Computed values

When ClF3 adsorbed on Si(100)-(2×1), with one NH2 and one H on each dimer, and every NH2 on the same side of the row (coverage 0.85 per nm², intact) is calculated with RPBE-D3//r2SCAN+rVV10 (remark: not checked against measurements; at best metastable, as a reacted form is lower in r2SCAN+rVV10), the energy of adsorption, negative when adsorption is favorable is -1.18 eV.
When AlMe2Cl adsorbed on bare InAs(110) (coverage 0.64 per nm², intact) is calculated with rev-vdW-DF2//r2SCAN+rVV10 (remark: the same calculation in r2SCAN+rVV10 missed its lab check; counts from the monomer, though the vapour can be largely dimers), the energy of adsorption, negative when adsorption is favorable is -1.36 eV.
When Si(nPr)Cl3 adsorbed on α-cristobalite SiO2(101) with 2.4 OSiMe3 and 2.4 OH per nm² (coverage 0.61 per nm², intact) is calculated with RPBE-D3//r2SCAN+rVV10 (remark: not checked against measurements; one of several forms of this termination), the energy of adsorption, negative when adsorption is favorable is -0.55 eV.
When GaEt3 adsorbed on bare Cu(111) (undissociated, 1.14 molecules/nm²) is calculated with vdW-DF2 (remark: the same calculation in r2SCAN+rVV10 missed its lab check), the energy of adsorption, negative when adsorption is favorable is -0.68 eV.
When atomic Br on N-precovered Mo(110) (8.0 N/nm²) (surface cell area 1.12 nm²) is calculated with r2SCAN+rVV10//rev-vdW-DF2 (remark: the same calculation in rev-vdW-DF2 missed its lab check on clean surfaces), the Ead (negative = bound) is -3.09 eV and the change in adsorbate binding energy from the clean surface (positive = weakened, negative = strengthened) is 1.15 eV.
When EtSH adsorbed on Ge(100)-(2×1), with one Cl on each dimer atom (undissociated, 0.78 molecules/nm²) is calculated with rev-vdW-DF2//r2SCAN+rVV10 (remark: not checked against measurements), the energy of adsorption, negative when adsorption is favorable is -0.25 eV.
When atomic F adsorbed on bare wurtzite ZnO(10-10) (adsorbate density 0.75 nm^-2) is calculated with rev-vdW-DF2//r2SCAN+rVV10 (remark: not checked against measurements; a self-trapped state could be lower; the gap nearly closes, so it's sensitive to the cell and method), the energy of adsorption, negative when adsorption is favorable is -3.09 eV and the adsorption energy referenced to half a gas-phase F2 molecule is -1.91 eV.
We ran optB88-vdW//rev-vdW-DF2 on adsorbed C2H4 on Si-terminated Mo3Si(110) (remark: the same calculation in rev-vdW-DF2 missed its lab check) and found that its Ead (negative = bound) is -0.76 eV and its formation energy w.r.t. CH4(g) + H2(g) is 1.55 eV.
When toluene adsorbed on hydroxylated α-Al2O3(0001), with 15.3 bridging OH per nm² (undissociated, 0.73 molecules/nm²) is calculated with r2SCAN+rVV10 (remark: not checked against measurements), the energy of adsorption, negative when adsorption is favorable is -0.64 eV.
When HNEtMe adsorbed on Ru(0001), with a quarter layer of O in hcp hollows (2×2) (undissociated, 0.99 molecules/nm²) is calculated with rev-vdW-DF2 (remark: not checked against measurements), the energy of adsorption, negative when adsorption is favorable is -1.48 eV.
When XeF2 on Cl-terminated Si0.5Ge0.5(100)-(2×1), with one Cl per dimer atom (undissociated, 0.82 molecules/nm²) is calculated with ωB97M-V//r2SCAN+rVV10 (remark: not checked against measurements; one random arrangement of the alloy; at best metastable, as a reacted form is lower in r2SCAN+rVV10), the energy of adsorption, negative when adsorption is favorable is -0.52 eV.
When H2S adsorbed on GaN(0001), with NH2 on three in four of the top Ga atoms and NH3 on the rest (coverage 0.95 per nm², intact) is calculated with RPBE-D3//r2SCAN+rVV10 (remark: not checked against measurements; the slab has an unscreened polarization field), the energy of adsorption, negative when adsorption is favorable is -0.27 eV.
When BuOH adsorbed on hydroxylated monoclinic ZrO2(-111), with 4.5 bridging OH per nm² (undissociated, 0.75 molecules/nm²) is calculated with ωB97M-V//r2SCAN+rVV10 (remark: not checked against measurements; a bond of the surface opens), the energy of adsorption, negative when adsorption is favorable is -1.50 eV.
We ran rev-vdW-DF2//r2SCAN+rVV10 on CH4 adsorbed on a bare In0.5Ga0.5As(110) slab (undissociated, 0.69 molecules/nm²) (remark: the same calculation in r2SCAN+rVV10 missed its lab check; the alloy is an ordered stand-in) and found that its energy of adsorption, negative when adsorption is favorable is -0.15 eV.
We ran rev-vdW-DF2 on Hf(MeCp)2Me(OMe) adsorbed on W(110), with half a layer of O in threefold hollows (2×1) (coverage 0.59 per nm², intact) (remark: not checked against measurements; at best metastable, as a reacted form is lower in r2SCAN+rVV10) and found that its energy of adsorption, negative when adsorption is favorable is -1.37 eV.
We ran rev-vdW-DF2 on SiI2(ads) on Si-terminated WSi2(112), tetragonal phase (remark: this method missed its lab check; a pose with a barely broken bond is lower; some starts fell apart, so it may be short-lived) and found that its Ead (negative = bound) is -2.47 eV and its formation energy referenced to gas-phase HI, SiH4 and H2 is -2.56 eV.